Calculated properties

the intermediate in the aqueous cleavage of the Si-N bond of SiH-NH at a corner of the cage Si4(NH)6, whose other corners bear H (a cluster model of silicon nitride) by HF (3 further explicit waters, etchant at 1 mol/L, associative path; at this point: adduct) was studied in ωB97M-V/SMD//B3LYP-D4, where its WBI(Si–N_leaving) equals 0.30, its charge of the central Si in Knizia's intrinsic atomic orbital scheme equals 1.54 e, its IAO-derived partial atomic charge on the N being displaced equals -0.97 e and its Si-F WBO (newly formed bond) equals 0.49. intermediate 1 for Si-N cleavage of Si(NH₂)F₂-NHSiH₃ (Si3N4 cluster model) by HF in aqueous solution (3 further explicit waters, etchant at 1 mol/L, associative path; at this point: adduct) was studied in ωB97M-V/SMD//B3LYP-D4, where its WBI(Si–N_leaving) equals 0.80, its charge of the central Si in Knizia's intrinsic atomic orbital scheme equals 1.95 e and its IAO-derived partial atomic charge on the N being displaced equals -1.19 e. Within ωB97M-V/SMD//B3LYP-D4, the fourth transition state in the aqueous cleavage of the Si-N bond of Si(NH2)3-NHSi(CH3)3 (a cluster model of SiCN) by acid hydrolysis with H3O⁺ (3 further explicit waters, etchant at 1 mol/L, associative path; at this point: H transfer) is found to have a WBI(Si–N_leaving) of 0.59, a charge of the central Si in Knizia's intrinsic atomic orbital scheme of 1.75 e and an IAO-derived partial atomic charge on the N being displaced of -1.01 e. Within ωB97M-V/SMD//B3LYP-D4, the first transition state in the aqueous cleavage of the Si-N bond of Si(OH)-NH at a corner of the cage Si4(NH)6, whose other corners bear H (a cluster model of silicon nitride) by water (helped by H3PO4) (3 further explicit waters, etchant at 1 mol/L, associative path; at this point: Si-O forms) is found to have a WBI(Si–N_leaving) of 0.74, a charge of the central Si in Knizia's intrinsic atomic orbital scheme of 1.77 e, an IAO-derived partial atomic charge on the N being displaced of -1.18 e and a Wiberg bond order of the Si–O bond being formed of 0.13. the first transition state in the aqueous cleavage of the Si-N bond of SiF3-N(SiH3)2 (a cluster model of silicon nitride) by NH2OH (by its O) (3 further explicit waters, etchant at 1 mol/L, associative path; at this point: Si-O forms and H transfer) was studied in ωB97M-V/SMD//B3LYP-D4, where its WBI(Si–N_leaving) equals 0.81, its charge of the central Si in Knizia's intrinsic atomic orbital scheme equals 2.02 e, its IAO-derived partial atomic charge on the N being displaced equals -1.35 e and its Wiberg bond order of the Si–O bond being formed equals 0.15. Within ωB97M-V/SMD//B3LYP-D4, the first transition state in the aqueous cleavage of the Si-N bond of SiH3-NHSiH3 (a cluster model of hydrogen-rich nitride or polysilazane) by HF (3 further explicit waters, etchant at 1 mol/L, associative path; at this point: Si-F forms) is found to have a WBI(Si–N_leaving) of 0.64, a charge of the central Si in Knizia's intrinsic atomic orbital scheme of 0.93 e, an IAO-derived partial atomic charge on the N being displaced of -0.95 e and a Wiberg bond order of the Si–F bond being formed of 0.11. the first transition state in the aqueous cleavage of the Si-N bond of Si(NH2)2F-NHSiH3 (a cluster model of silicon nitride) by F⁻ (6 further explicit waters, etchant at 1 mol/L, associative path; at this point: Si-O forms) was studied in ωB97M-V/SMD//B3LYP-D4, where its WBI(Si–N_leaving) equals 0.77, its charge of the central Si in Knizia's intrinsic atomic orbital scheme equals 1.82 e, its IAO-derived partial atomic charge on the N being displaced equals -1.20 e and its Wiberg bond order of the Si–O bond being formed equals 0.16. TS2 for cleavage of the Si–N bond of Si(NH₂)₃–NHSiF₃ (silicon nitride cluster model) by aqueous H₃PO₄ (3 further explicit waters, etchant at 1 mol/L, associative path; at this point: 3 H transfers) was studied in ωB97M-V/SMD//B3LYP-D4, where its WBI(Si–N_leaving) equals 0.68, its charge of the central Si in Knizia's intrinsic atomic orbital scheme equals 1.72 e and its IAO-derived partial atomic charge on the N being displaced equals -1.21 e. the second intermediate in the aqueous cleavage of the Si-N bond of Si(NHSiH3)3-NH2 (a cluster model of silicon nitride) by H2SO4 (3 further explicit waters, etchant at 1 mol/L, its parts already together, associative path; at this point: adduct) was studied in ωB97M-V/SMD//B3LYP-D4, where its WBI(Si–N_leaving) equals 0.45, its charge of the central Si in Knizia's intrinsic atomic orbital scheme equals 1.70 e, its IAO-derived partial atomic charge on the N being displaced equals -0.76 e and its Si-O WBO (newly formed bond) equals 0.49. the second transition structure in the reaction where the OH⁻ anion cleaves the Si–N bond of Si(OH)₃–NHSi(OH)₃ (a molecular model of silicon nitride) in water (3 further explicit waters, etchant at 1 mol/L, associative path; at this point: H transfer) was studied in ωB97M-V/SMD//B3LYP-D4, where its WBI(Si–N_leaving) equals 0.48, its charge of the central Si in Knizia's intrinsic atomic orbital scheme equals 1.84 e and its IAO-derived partial atomic charge on the N being displaced equals -1.09 e. the second transition state in the aqueous cleavage of the Si-N bond of Si(OH)3-NHBH2 (a cluster model of SiBN) by HF2⁻ (3 further explicit waters, etchant at 1 mol/L, associative path; at this point: H transfer) was studied in ωB97M-V/SMD//B3LYP-D4, where its WBI(Si–N_leaving) equals 0.46, its charge of the central Si in Knizia's intrinsic atomic orbital scheme equals 1.89 e and its IAO-derived partial atomic charge on the N being displaced equals -0.91 e. the first intermediate species in the splitting of the Si–N linkage of Si(NH₂)₃–NHCH₃ (a molecular cluster model of SiCN) by H₃PO₄ attack in water (3 further explicit waters, etchant at 1 mol/L, associative path; at this point: adduct) was studied in ωB97M-V/SMD//B3LYP-D4, where its WBI(Si–N_leaving) equals 0.45, its charge of the central Si in Knizia's intrinsic atomic orbital scheme equals 1.73 e, its IAO-derived partial atomic charge on the N being displaced equals -0.62 e and its Si-O WBO (newly formed bond) equals 0.62. the first intermediate in the aqueous cleavage of the Si-N bond of SiF3-NHSiH3 (a cluster model of silicon nitride) by F⁻ with NH4⁺ (3 further explicit waters, etchant at 1 mol/L, its parts already together, associative path; at this point: adduct) was studied in ωB97M-V/SMD//B3LYP-D4, where its WBI(Si–N_leaving) equals 0.76, its charge of the central Si in Knizia's intrinsic atomic orbital scheme equals 2.00 e and its IAO-derived partial atomic charge on the N being displaced equals -1.19 e. Within ωB97M-V/SMD//B3LYP-D4, the third intermediate in the aqueous cleavage of the Si-N bond of Si(NH2)2F-NHSiH3 (a cluster model of silicon nitride) by water (3 further explicit waters, in pure water, associative path; at this point: adduct) is found to have a WBI(Si–N_leaving) of 0.46, a charge of the central Si in Knizia's intrinsic atomic orbital scheme of 1.82 e, an IAO-derived partial atomic charge on the N being displaced of -0.95 e and a Si-O WBO (newly formed bond) of 0.80. the third transition state in the aqueous cleavage of the Si-N bond of Si(NH2)3-NHSiH3 (a cluster model of silicon nitride) by OH⁻ with N(CH3)4⁺ (3 further explicit waters, etchant at 1 mol/L, its parts already together, associative path; at this point: H transfer) was studied in ωB97M-V/SMD//B3LYP-D4, where its WBI(Si–N_leaving) equals 0.49, its charge of the central Si in Knizia's intrinsic atomic orbital scheme equals 1.70 e and its IAO-derived partial atomic charge on the N being displaced equals -1.01 e. Within ωB97M-V/SMD//B3LYP-D4, the second transition structure in the reaction where the H₂F₃⁻ anion cleaves the Si–N bond of Si(NH₂)₃–NHSiH₃ (a molecular model of silicon nitride) in water (3 further explicit waters, etchant at 1 mol/L, associative path; at this point: 2 H transfers) is found to have a WBI(Si–N_leaving) of 0.60, a charge of the central Si in Knizia's intrinsic atomic orbital scheme of 1.76 e and an IAO-derived partial atomic charge on the N being displaced of -1.10 e. TS1 of Si-N scission by H₃PO₄(aq) (silicon nitride modeled as the cluster Si(NH₂)F₂-NHSiH₃) (3 further explicit waters, etchant at 1 mol/L, associative path; at this point: Si-O forms) was studied in ωB97M-V/SMD//B3LYP-D4 (remark: the vibrations don't confirm a saddle), where its WBI(Si–N_leaving) equals 0.90, its charge of the central Si in Knizia's intrinsic atomic orbital scheme equals 2.01 e, its IAO-derived partial atomic charge on the N being displaced equals -1.21 e and its Wiberg bond order of the Si–O bond being formed equals 0.03. the third transition state in the aqueous cleavage of the Si-N bond of Si(NH2)2(OH)-NHSiH3 (a cluster model of silicon nitride) by H2O2 (keeping its O-O bond) (3 further explicit waters, etchant at 1 mol/L, associative path; at this point: H transfer) was studied in ωB97M-V/SMD//B3LYP-D4, where its WBI(Si–N_leaving) equals 0.42, its charge of the central Si in Knizia's intrinsic atomic orbital scheme equals 1.76 e and its IAO-derived partial atomic charge on the N being displaced equals -0.94 e. Within ωB97M-V/SMD//B3LYP-D4, the third transition state in the aqueous cleavage of the Si-N bond of Si(NHSiH3)(NH2)2-NHSiH3 (a cluster model of silicon nitride) by acid hydrolysis with H3O⁺ (3 further explicit waters, etchant at 1 mol/L, associative path; at this point: 3 H transfers) is found to have a WBI(Si–N_leaving) of 0.75, a charge of the central Si in Knizia's intrinsic atomic orbital scheme of 1.72 e and an IAO-derived partial atomic charge on the N being displaced of -1.18 e. TS2 for cleavage of the Si–N bond of Si(NH₂)₂(OH)–NHSiH₃ (silicon nitride cluster model) by aqueous HF (3 further explicit waters, etchant at 1 mol/L, associative path; at this point: H transfer) was studied in ωB97M-V/SMD//B3LYP-D4, where its WBI(Si–N_leaving) equals 0.76, its charge of the central Si in Knizia's intrinsic atomic orbital scheme equals 1.76 e and its IAO-derived partial atomic charge on the N being displaced equals -1.18 e. the first intermediate in the aqueous cleavage of the Si-N bond of Si(NH2)2-NH in the ring Si(NH2)2NH(SiH2NH) (a cluster model of silicon nitride) by water (3 further explicit waters, in pure water, associative path; at this point: adduct) was studied in ωB97M-V/SMD//B3LYP-D4, where its WBI(Si–N_leaving) equals 0.57, its charge of the central Si in Knizia's intrinsic atomic orbital scheme equals 1.71 e, its IAO-derived partial atomic charge on the N being displaced equals -1.17 e and its Si-O WBO (newly formed bond) equals 0.70. the second transition state in the aqueous cleavage of the Si-N bond of Si(NH2)2-NH in the ring Si(NH2)2NH(SiH2NH)2 (a cluster model of silicon nitride) by F⁻ (3 further explicit waters, etchant at 1 mol/L, associative path; at this point: H transfer) was studied in ωB97M-V/SMD//B3LYP-D4, where its WBI(Si–N_leaving) equals 0.72, its charge of the central Si in Knizia's intrinsic atomic orbital scheme equals 1.74 e and its IAO-derived partial atomic charge on the N being displaced equals -1.18 e. the second transition state in the aqueous cleavage of the Si-N bond of Si(NH2)3-N(CH3)SiH3 (a cluster model of SiCN) by OH⁻ (3 further explicit waters, etchant at 1 mol/L, associative path; at this point: H transfer) was studied in ωB97M-V/SMD//B3LYP-D4, where its WBI(Si–N_leaving) equals 0.68, its charge of the central Si in Knizia's intrinsic atomic orbital scheme equals 1.68 e and its IAO-derived partial atomic charge on the N being displaced equals -1.01 e. Within ωB97M-V/SMD//B3LYP-D4, the first transition state for H₃PO₄-assisted hydrolysis of the Si–N bond in Si(CH₂SiH₃)(OH)₂-NHSiH₃ (SiCN cluster model) in aqueous solution (3 further explicit waters, etchant at 1 mol/L, associative path; at this point: Si-O forms) is found to have a WBI(Si–N_leaving) of 0.48, a charge of the central Si in Knizia's intrinsic atomic orbital scheme of 1.76 e, an IAO-derived partial atomic charge on the N being displaced of -0.93 e and a Wiberg bond order of the Si–O bond being formed of 0.19. the fourth intermediate in the aqueous cleavage of the Si-N bond of Si(NH2)3-NHSi(CH3)3 (a cluster model of SiCN) by acid hydrolysis with H3O⁺ (3 further explicit waters, etchant at 1 mol/L, associative path; at this point: adduct) was studied in ωB97M-V/SMD//B3LYP-D4, where its WBI(Si–N_leaving) equals 0.55, its charge of the central Si in Knizia's intrinsic atomic orbital scheme equals 1.75 e, its IAO-derived partial atomic charge on the N being displaced equals -0.95 e and its Si-O WBO (newly formed bond) equals 0.80. the fifth intermediate in the aqueous cleavage of the Si-N bond of Si(NH2)F2-NH2 (a cluster model of silicon nitride) by H3PO4 (3 further explicit waters, etchant at 1 mol/L, associative path; at this point: adduct) was studied in ωB97M-V/SMD//B3LYP-D4, where its WBI(Si–N_leaving) equals 0.48, its charge of the central Si in Knizia's intrinsic atomic orbital scheme equals 1.90 e and its IAO-derived partial atomic charge on the N being displaced equals -0.76 e. the intermediate of the aqueous Si(NH₂)₃-NHBH₂ + OH⁻ reaction (Si–N cleavage, SiBN cluster model) (3 further explicit waters, etchant at 1 mol/L, associative path; at this point: adduct) was studied in ωB97M-V/SMD//B3LYP-D4, where its WBI(Si–N_leaving) equals 0.52, its charge of the central Si in Knizia's intrinsic atomic orbital scheme equals 1.70 e, its IAO-derived partial atomic charge on the N being displaced equals -0.90 e and its Si-O WBO (newly formed bond) equals 0.50. the fifth transition state in the aqueous cleavage of the Si-N bond of Si(NH2)2(OH)-NHSiH3 (a cluster model of silicon nitride) by acetic acid (3 further explicit waters, etchant at 1 mol/L, associative path; at this point: H transfer) was studied in ωB97M-V/SMD//B3LYP-D4, where its WBI(Si–N_leaving) equals 0.53, its charge of the central Si in Knizia's intrinsic atomic orbital scheme equals 1.74 e and its IAO-derived partial atomic charge on the N being displaced equals -1.02 e. transition state 1 in the aqueous-phase Si–N scission of the SiCN model cluster Si(CH₂SiH₃)(OH)₂-NHSiH₃ by H₃PO₄ (3 further explicit waters, etchant at 1 mol/L, associative path; at this point: Si-O forms) was studied in ωB97M-V/SMD//B3LYP-D4, where its WBI(Si–N_leaving) equals 0.52, its charge of the central Si in Knizia's intrinsic atomic orbital scheme equals 1.78 e, its IAO-derived partial atomic charge on the N being displaced equals -0.93 e and its Wiberg bond order of the Si–O bond being formed equals 0.13. the first transition state in the aqueous cleavage of the Si-N bond of Si(OH)3-NH2 (a cluster model of silicon nitride) by acid hydrolysis with H3O⁺ (3 further explicit waters, etchant at 1 mol/L, associative path; at this point: Si-O forms) was studied in ωB97M-V/SMD//B3LYP-D4, where its WBI(Si–N_leaving) equals 0.51, its charge of the central Si in Knizia's intrinsic atomic orbital scheme equals 1.89 e, its IAO-derived partial atomic charge on the N being displaced equals -0.78 e and its Wiberg bond order of the Si–O bond being formed equals 0.21. the second transition state in the aqueous cleavage of the Si-N bond of Si(NH2)3-NH2 (a cluster model of silicon nitride) by water (helped by H2PO4⁻) (3 further explicit waters, etchant at 1 mol/L, associative path; at this point: 2 H transfers) was studied in ωB97M-V/SMD//B3LYP-D4, where its WBI(Si–N_leaving) equals 0.41, its charge of the central Si in Knizia's intrinsic atomic orbital scheme equals 1.73 e and its IAO-derived partial atomic charge on the N being displaced equals -0.76 e. the third intermediate in the aqueous cleavage of the Si-N bond of Si(NH2)2(OH)-NHSiH3 (a cluster model of silicon nitride) by two HF (3 further explicit waters, etchant at 1 mol/L, its parts already together, associative path; at this point: adduct) was studied in ωB97M-V/SMD//B3LYP-D4, where its WBI(Si–N_leaving) equals 0.65, its charge of the central Si in Knizia's intrinsic atomic orbital scheme equals 1.84 e and its IAO-derived partial atomic charge on the N being displaced equals -1.20 e.